Relaxed structures from a DFT study of N on Se's site at the Se core of the 30° Shockley partial in ZnSe (F-43m)

They can include metastable forms and reference structures, such as a clean host or a free molecule. Learned potentials proposed many of the starting structures, and made any amorphous part.

The defect in the dipole's cell (NSe287Zn288, net moment 1 μB), relaxed in r2SCAN:
576
Lattice="21.4935 -19.6491 0.9503 20.2659 19.6491 -1.1305 0 0 16.0278" pbc="T T T"
Se 11.011 9.372 -0.539
Zn 27.237 10.256 -0.522
Se 27.244 12.686 -0.482
Se 15.686 6.1 -0.387
Se 22.653 6.124 -0.352
Zn 17.994 6.912 -0.353
Zn 24.943 6.969 -0.414
Se 17.987 9.376 -0.381
Se 24.936 9.41 -0.43
Zn 13.334 10.176 -0.441
Zn 20.299 10.203 -0.377
Se 13.358 12.656 -0.436
Se 20.318 12.66 -0.353
Zn 15.689 13.459 -0.363
Zn 22.634 13.496 -0.384
Zn 22.693 3.675 -0.274
Se 22.68 15.949 -0.311
Zn 18.081 16.76 -0.266
Se 25.229 -0.425 -0.074
Zn 27.473 0.462 -0.099
Zn 25.412 -2.883 0.117
Zn 18.403 -2.847 0.082
Se 27.863 -6.949 0.248
Se 30.202 -3.629 0.23
Se 13.918 -6.951 0.331
Zn 30.186 -6.136 0.323
Zn 11.564 -2.852 0.257
Zn 9.303 -6.161 0.53
Se 9.296 -3.743 0.597
Zn 32.554 -2.918 0.574
Se 37.237 -3.721 0.663
Zn 4.738 -2.855 0.755
Se 39.7 -0.426 0.812
Se 4.862 -0.403 0.899
Se 32.767 -0.419 0.859
Zn 37.42 0.416 0.86
Zn 9.455 0.33 0.95
Zn 2.579 0.428 0.972
Se 37.586 2.865 1.06
Zn 5.137 3.676 1.198
Zn 33.079 3.795 1.203
Se 33.064 6.21 1.27
Zn 30.735 0.667 1.402
Se 9.83 2.775 1.352
Zn 7.526 6.896 1.398
Se 30.75 3.032 1.451
Zn 12.218 3.484 1.529
Se 12.177 6.01 1.517
Zn 28.404 7.027 1.458
Se 28.405 9.449 1.47
Zn 26.09 13.502 1.535
Se 26.123 6.155 1.586
Zn 14.482 6.871 1.602
Se 14.494 9.354 1.569
Se 21.464 9.391 1.625
Zn 16.813 10.174 1.619
Zn 23.77 10.225 1.581
Se 16.841 12.644 1.639
Se 23.777 12.67 1.61
Se 16.938 2.837 1.708
Se 23.881 2.853 1.738
Zn 19.227 3.657 1.738
Zn 26.143 3.719 1.659
Se 19.179 6.115 1.66
Zn 21.479 6.939 1.65
Zn 19.164 13.472 1.655
Se 19.218 15.933 1.728
Zn 21.546 16.776 1.705
Se 14.836 -0.428 1.855
Se 21.741 -0.419 1.909
Se 28.699 -0.411 1.93
Zn 17.118 0.373 1.885
Zn 24.023 0.407 1.904
Se 24.268 -16.767 2.111
Zn 19.646 -15.94 2.135
Se 19.609 -3.679 2.084
Se 26.632 -3.676 2.143
Zn 14.992 -2.855 2.104
Zn 21.905 -2.867 2.075
Se 19.701 -13.489 2.208
Se 26.667 -13.507 2.229
Zn 22.027 -12.669 2.19
Se 22.039 -10.213 2.21
Zn 17.407 -9.364 2.241
Zn 24.362 -9.408 2.226
Se 17.366 -6.923 2.207
Se 24.35 -6.944 2.189
Zn 26.67 -6.151 2.235
Zn 19.676 -6.123 2.173
Zn 28.954 -2.899 2.189
Zn 15.121 -12.634 2.292
Se 29.021 -10.263 2.317
Se 15.101 -10.204 2.326
Se 31.354 -6.958 2.347
Zn 12.749 -6.126 2.334
Se 12.704 -3.708 2.279
Zn 31.343 -9.452 2.399
Zn 10.458 -9.391 2.48
Se 10.446 -6.969 2.527
Zn 33.69 -6.186 2.513
Se 33.736 -3.701 2.58
Zn 8.16 -2.882 2.608
Se 5.842 -3.712 2.743
Zn 36.091 -2.905 2.669
Se 36.238 -0.435 2.849
Zn 40.871 0.422 2.824
Se 8.3 -0.5 2.862
Zn 6.063 0.386 2.929
Zn 33.991 0.461 2.885
Se 1.397 -0.413 2.956
Zn 36.478 3.72 3.076
Se 6.29 2.842 3.206
Se 34.151 2.888 3.185
Zn 31.906 7.023 3.292
Zn 8.692 3.51 3.383
Se 8.683 6.03 3.405
Se 29.585 6.23 3.448
Zn 29.545 3.823 3.471
Zn 11.01 6.854 3.501
Se 11.01 9.352 3.461
Zn 27.234 10.249 3.487
Se 27.232 12.678 3.527
Se 13.427 2.8 3.617
Se 15.684 6.098 3.62
Zn 24.947 6.969 3.595
Se 17.986 9.379 3.627
Se 24.933 9.408 3.579
Zn 13.331 10.169 3.563
Zn 20.299 10.204 3.63
Se 13.356 12.65 3.57
Zn 15.687 13.457 3.642
Zn 22.633 13.495 3.624
Se 27.324 2.886 3.667
Zn 15.734 3.629 3.686
Zn 22.707 3.68 3.736
Se 22.657 6.128 3.657
Zn 17.994 6.916 3.655
Se 20.316 12.661 3.654
Se 22.675 15.946 3.697
Zn 18.08 16.759 3.74
Se 20.424 2.85 3.756
Se 18.293 -0.419 3.923
Se 25.225 -0.426 3.927
Zn 13.655 0.341 3.859
Zn 20.578 0.401 3.91
Zn 27.47 0.46 3.905
Se 11.408 -0.53 3.953
Se 20.777 -16.773 4.131
Zn 23.115 -15.946 4.116
Se 16.14 -3.679 4.137
Se 23.106 -3.681 4.093
Zn 18.432 -2.864 4.08
Zn 25.413 -2.884 4.124
Se 23.174 -13.488 4.191
Zn 18.563 -12.654 4.219
Zn 25.509 -12.683 4.224
Se 18.559 -10.206 4.241
Se 25.528 -10.216 4.236
Zn 20.878 -9.395 4.213
Se 20.852 -6.944 4.181
Zn 16.209 -6.116 4.225
Zn 23.164 -6.139 4.183
Se 30.201 -3.629 4.238
Se 16.245 -13.488 4.284
Zn 13.94 -9.387 4.339
Zn 27.859 -9.424 4.301
Se 13.91 -6.958 4.332
Se 27.861 -6.942 4.254
Zn 30.186 -6.135 4.331
Zn 11.555 -2.898 4.315
Se 11.624 -10.204 4.467
Zn 9.282 -6.157 4.549
Se 9.262 -3.742 4.615
Zn 32.554 -2.917 4.581
Se 37.236 -3.723 4.668
Zn 4.733 -2.862 4.769
Se 39.701 -0.426 4.817
Se 4.837 -0.409 4.903
Se 32.765 -0.419 4.866
Zn 37.42 0.417 4.866
Zn 2.561 0.43 4.97
Se 37.586 2.866 5.067
Zn 5.124 3.682 5.196
Zn 33.078 3.793 5.211
Se 33.063 6.208 5.278
Zn 30.731 0.664 5.409
Zn 7.521 6.911 5.373
Se 9.912 2.776 5.453
Se 30.748 3.03 5.459
Se 12.192 6.083 5.539
Zn 28.406 7.025 5.467
Se 28.404 9.447 5.478
Zn 26.09 13.507 5.546
Zn 12.229 3.603 5.597
Se 26.125 6.155 5.595
Zn 14.509 6.898 5.615
Se 14.502 9.373 5.577
Se 21.464 9.393 5.633
Zn 16.82 10.186 5.628
Zn 23.77 10.227 5.59
Se 16.844 12.653 5.647
Se 23.777 12.672 5.619
Se 16.937 2.847 5.722
Se 23.887 2.854 5.749
Zn 19.235 3.66 5.747
Zn 26.148 3.72 5.668
Se 19.178 6.118 5.669
Zn 21.479 6.941 5.658
Zn 19.166 13.477 5.663
Se 19.217 15.936 5.735
Zn 21.544 16.779 5.714
Se 21.764 -0.42 5.933
Se 28.693 -0.411 5.937
Zn 10.311 0.325 5.876
Zn 17.108 0.395 5.91
Zn 24.042 0.409 5.917
Se 14.821 -0.418 5.956
Se 24.26 -16.766 6.116
Zn 19.646 -15.937 6.143
Se 19.615 -3.681 6.095
Zn 14.977 -2.856 6.142
Zn 21.913 -2.87 6.085
Se 19.7 -13.485 6.217
Se 26.664 -13.501 6.226
Zn 22.027 -12.668 6.199
Se 22.038 -10.212 6.219
Zn 24.361 -9.407 6.235
Se 17.374 -6.941 6.23
Se 24.348 -6.943 6.198
Zn 26.668 -6.152 6.244
Zn 19.681 -6.127 6.183
Se 26.63 -3.675 6.152
Zn 28.952 -2.898 6.196
Zn 15.119 -12.638 6.299
Se 29.02 -10.255 6.312
Se 15.099 -10.207 6.333
Zn 17.41 -9.381 6.254
Zn 12.752 -6.156 6.35
Se 12.707 -3.732 6.305
Zn 31.349 -9.46 6.402
Se 31.356 -6.964 6.352
Zn 10.457 -9.399 6.487
Se 10.444 -6.977 6.53
Zn 33.691 -6.188 6.519
Se 33.736 -3.703 6.586
Zn 8.163 -2.868 6.655
Zn 36.091 -2.906 6.676
Se 5.845 -3.705 6.754
Zn 40.871 0.421 6.832
Se 8.219 -0.444 6.894
Se 36.238 -0.436 6.855
Zn 5.989 0.455 6.914
Zn 33.992 0.461 6.891
Se 1.396 -0.41 6.965
Zn 36.478 3.721 7.083
Se 6.288 2.889 7.205
Se 34.151 2.888 7.193
Zn 31.907 7.023 7.301
Zn 8.686 3.639 7.383
Se 8.672 6.112 7.402
Zn 29.546 3.822 7.48
Se 29.586 6.23 7.457
Zn 11.017 6.874 7.537
Se 11.013 9.368 7.476
Zn 27.236 10.253 7.495
Se 27.236 12.682 7.535
Se 13.45 2.825 7.649
Se 15.689 6.109 7.634
Zn 24.948 6.97 7.603
Se 17.988 9.384 7.635
Se 24.935 9.41 7.586
Zn 13.334 10.176 7.575
Zn 20.3 10.207 7.64
Se 13.358 12.655 7.578
Zn 22.633 13.497 7.633
Se 27.325 2.886 7.677
Zn 15.755 3.643 7.725
Zn 22.707 3.681 7.744
Se 22.657 6.129 7.663
Zn 17.998 6.922 7.669
Se 20.316 12.663 7.662
Zn 15.689 13.459 7.652
Se 22.673 15.948 7.704
Zn 18.081 16.76 7.748
Se 20.424 2.851 7.765
Se 18.294 -0.416 7.931
Se 25.225 -0.424 7.946
Zn 20.578 0.402 7.924
Zn 27.471 0.461 7.918
Se 11.471 -0.465 8.004
Zn 13.728 0.394 8.036
Se 20.777 -16.773 8.137
Zn 23.115 -15.946 8.126
Se 23.105 -3.679 8.107
Zn 18.434 -2.86 8.092
Zn 25.413 -2.882 8.133
Se 23.178 -13.488 8.198
Zn 18.562 -12.651 8.23
Zn 25.515 -12.688 8.233
Se 25.53 -10.22 8.243
Zn 20.876 -9.393 8.223
Se 20.85 -6.941 8.194
Zn 16.21 -6.118 8.24
Zn 23.163 -6.137 8.193
Se 16.144 -3.681 8.15
Se 30.202 -3.63 8.242
Se 16.244 -13.487 8.292
Se 18.558 -10.202 8.26
Zn 13.941 -9.391 8.35
Zn 27.864 -9.435 8.311
Se 13.914 -6.964 8.346
Se 27.863 -6.949 8.26
Zn 30.186 -6.137 8.334
Zn 11.55 -2.881 8.315
Se 11.624 -10.204 8.475
Zn 9.291 -6.161 8.555
Se 9.275 -3.743 8.625
Zn 32.554 -2.918 8.587
Se 37.236 -3.721 8.676
Zn 4.731 -2.854 8.776
Se 39.7 -0.426 8.825
Se 4.835 -0.404 8.909
Se 32.767 -0.419 8.873
Zn 37.42 0.416 8.873
Zn 2.563 0.43 8.984
Zn 9.4 0.316 9.059
Se 37.585 2.865 9.074
Zn 5.131 3.678 9.218
Zn 33.08 3.796 9.218
Se 33.065 6.211 9.286
Zn 30.735 0.667 9.417
Se 9.832 2.773 9.384
Zn 7.524 6.899 9.417
Se 30.751 3.032 9.467
Zn 28.404 7.027 9.474
Se 28.406 9.45 9.486
Se 12.172 6.022 9.554
Se 26.124 6.155 9.603
Zn 14.479 6.875 9.629
Se 14.494 9.357 9.585
Se 21.465 9.393 9.64
Zn 16.813 10.176 9.638
Zn 23.771 10.226 9.597
Se 23.777 12.67 9.626
Zn 26.09 13.506 9.555
Se 16.943 2.84 9.742
Zn 12.224 3.498 9.663
Zn 26.145 3.719 9.676
Se 19.181 6.118 9.677
Zn 21.48 6.941 9.666
Se 16.841 12.645 9.655
Zn 19.163 13.473 9.672
Se 19.217 15.933 9.743
Zn 21.544 16.776 9.722
Se 23.883 2.854 9.758
Zn 19.228 3.66 9.759
Se 28.699 -0.41 9.944
Zn 17.131 0.376 9.946
Zn 24.024 0.408 9.932
Se 21.74 -0.416 9.959
Se 24.262 -16.765 10.124
Zn 19.645 -15.94 10.149
Se 19.608 -3.673 10.11
Zn 21.906 -2.865 10.097
Se 14.859 -0.414 10.076
Se 19.701 -13.488 10.223
Se 26.665 -13.503 10.242
Zn 22.028 -12.668 10.204
Se 22.04 -10.212 10.224
Zn 24.363 -9.407 10.24
Se 24.351 -6.943 10.203
Zn 26.67 -6.151 10.247
Zn 19.674 -6.118 10.195
Se 26.632 -3.675 10.158
Zn 28.955 -2.899 10.202
Zn 14.992 -2.847 10.163
Zn 15.122 -12.632 10.309
Se 29.02 -10.26 10.329
Se 15.101 -10.202 10.345
Zn 17.406 -9.357 10.27
Se 17.363 -6.914 10.26
Se 12.706 -3.709 10.307
Zn 31.343 -9.449 10.412
Se 31.354 -6.956 10.359
Zn 12.749 -6.125 10.352
Zn 10.458 -9.391 10.495
Se 10.447 -6.97 10.54
Zn 33.691 -6.185 10.526
Se 33.736 -3.7 10.594
Zn 8.15 -2.841 10.641
Zn 36.091 -2.904 10.683
Se 5.84 -3.711 10.759
Zn 40.869 0.421 10.84
Se 36.24 -0.435 10.864
Zn 6.064 0.371 10.922
Zn 33.993 0.462 10.899
Se 8.284 -0.48 10.989
Se 1.393 -0.413 10.974
Zn 36.479 3.721 11.09
Se 6.28 2.84 11.218
Se 34.152 2.889 11.2
Zn 31.908 7.03 11.307
Zn 8.683 3.506 11.407
Se 8.678 6.034 11.42
Zn 29.547 3.826 11.486
Se 29.588 6.234 11.464
Zn 11 6.871 11.526
Se 11.007 9.366 11.477
Zn 27.237 10.256 11.503
Se 27.242 12.684 11.542
Se 15.682 6.091 11.635
Zn 24.945 6.969 11.611
Se 17.986 9.373 11.643
Se 24.936 9.41 11.594
Zn 13.33 10.173 11.578
Zn 20.297 10.201 11.646
Se 13.357 12.654 11.584
Zn 22.633 13.495 11.639
Se 13.447 2.691 11.669
Se 27.327 2.888 11.683
Zn 15.688 3.616 11.727
Se 22.654 6.125 11.672
Zn 17.988 6.907 11.675
Se 20.316 12.659 11.67
Zn 15.687 13.458 11.658
Se 22.675 15.946 11.712
Se 20.416 2.846 11.774
Zn 22.698 3.676 11.754
Zn 18.081 16.76 11.755
Se 25.229 -0.426 11.948
Zn 27.473 0.462 11.922
Se 11.587 -0.496 11.981
Se 18.24 -0.402 12.005
Zn 20.526 0.396 11.955
Se 20.775 -16.774 12.144
Zn 23.112 -15.946 12.13
Se 23.107 -3.681 12.112
Zn 25.413 -2.884 12.14
Zn 18.406 -2.839 12.094
Se 23.174 -13.488 12.205
Zn 18.565 -12.653 12.235
Zn 25.509 -12.682 12.238
Se 25.529 -10.215 12.249
Zn 20.879 -9.392 12.229
Se 20.854 -6.941 12.198
Zn 23.165 -6.138 12.198
Se 16.11 -3.61 12.214
Se 16.246 -13.487 12.299
Se 18.562 -10.206 12.261
Zn 27.86 -9.422 12.314
Se 13.913 -6.942 12.35
Se 27.862 -6.941 12.267
Zn 30.187 -6.133 12.344
Zn 16.192 -6.046 12.269
Se 30.202 -3.627 12.251
Zn 13.942 -9.37 12.357
Zn 11.569 -2.85 12.367
Zn 13.89 0.079 12.413
Se 11.629 -10.197 12.481
Zn 9.295 -6.144 12.567
Se 9.282 -3.733 12.624
Zn 32.554 -2.917 12.595
Se 37.236 -3.721 12.683
Zn 4.733 -2.858 12.782
Se 39.703 -0.426 12.835
Se 4.834 -0.406 12.919
Se 32.767 -0.418 12.88
Zn 37.422 0.416 12.882
Zn 2.562 0.429 12.988
Se 37.587 2.865 13.081
Zn 5.12 3.681 13.204
Zn 33.08 3.797 13.225
Se 33.065 6.212 13.292
Zn 30.735 0.667 13.424
Zn 7.518 6.914 13.385
Se 9.922 2.777 13.454
Se 30.75 3.033 13.473
Se 12.19 6.086 13.547
Zn 28.409 7.034 13.48
Se 28.416 9.459 13.492
Zn 12.26 3.602 13.575
Se 26.128 6.158 13.609
Zn 14.504 6.898 13.623
Se 14.502 9.374 13.59
Se 21.46 9.381 13.647
Zn 16.82 10.185 13.641
Zn 23.765 10.222 13.603
Se 23.78 12.67 13.632
Zn 26.094 13.509 13.557
Se 16.892 2.764 13.727
Zn 26.146 3.723 13.682
Se 19.162 6.081 13.682
Zn 21.459 6.923 13.672
Se 16.844 12.652 13.661
Zn 19.167 13.476 13.677
Zn 21.547 16.779 13.728
Zn 10.343 0.305 13.823
Se 23.886 2.854 13.763
Zn 19.177 3.606 13.759
Se 19.219 15.936 13.75
Se 21.757 -0.423 13.95
Zn 16.711 0.246 13.926
Zn 24.033 0.409 13.933
N 14.9 -0.45 14.008
Se 28.699 -0.41 13.951
Se 24.256 -16.766 14.13
Se 19.604 -3.672 14.11
Zn 21.899 -2.873 14.099
Zn 14.956 -2.403 14.14
Zn 19.647 -15.94 14.157
Se 19.702 -13.489 14.231
Se 26.662 -13.501 14.241
Zn 22.029 -12.669 14.213
Se 22.041 -10.213 14.232
Zn 24.364 -9.408 14.25
Se 17.373 -6.927 14.243
Se 24.351 -6.944 14.211
Zn 19.678 -6.111 14.196
Se 26.633 -3.676 14.166
Zn 28.954 -2.898 14.21
Zn 15.121 -12.631 14.313
Se 29.019 -10.251 14.327
Se 15.1 -10.201 14.348
Zn 17.409 -9.366 14.267
Zn 26.67 -6.152 14.258
Se 12.79 -3.661 14.318
Zn 31.345 -9.452 14.418
Se 31.355 -6.958 14.367
Zn 12.787 -6.082 14.366
Zn 10.47 -9.374 14.5
Se 10.477 -6.95 14.541
Zn 33.691 -6.186 14.533
Se 33.736 -3.701 14.601
Zn 8.179 -2.872 14.655
Zn 36.091 -2.905 14.69
Se 5.855 -3.702 14.765
Zn 40.875 0.421 14.85
Se 8.248 -0.443 14.873
Se 36.239 -0.435 14.87
Zn 6.008 0.45 14.917
Zn 33.992 0.462 14.905
Se 1.402 -0.411 14.986
Zn 36.478 3.721 15.096
Se 6.29 2.887 15.212
Se 34.152 2.889 15.206
Zn 31.908 7.03 15.313
Zn 8.688 3.64 15.366
Se 8.671 6.113 15.412
Zn 29.547 3.826 15.492
Se 29.588 6.234 15.47
Zn 11.016 6.878 15.538
Zn 13.926 0.232 15.559
Se 13.463 2.744 15.596
Se 27.326 2.888 15.689
Zn 15.731 3.632 15.693
Se 20.41 2.843 15.773
Se 18.236 -0.418 15.892
Zn 20.519 0.392 15.912
Se 11.56 -0.443 15.98
Zn 23.117 -15.947 16.14
Se 23.106 -3.681 16.117
Se 16.11 -3.629 16.098
Se 20.778 -16.774 16.153
Se 23.178 -13.489 16.214
Zn 18.563 -12.653 16.241
Zn 25.516 -12.689 16.247
Zn 20.878 -9.392 16.234
Se 20.853 -6.942 16.202
Zn 16.199 -6.059 16.229
Zn 23.164 -6.138 16.205
Se 16.245 -13.487 16.304
Se 18.561 -10.206 16.265
Se 25.531 -10.221 16.259
Zn 27.864 -9.435 16.326
Zn 13.943 -9.377 16.361
Se 11.627 -10.197 16.489
